{"formula": "gaseous ZnHEt", "case": "name: ethylhydridozinc", "xc": "ωB97M-V without VV10//ωB97X-D3(BJ)", "remark": "not checked against measurements", "mean static electronic polarizability [Å³]": 7.90}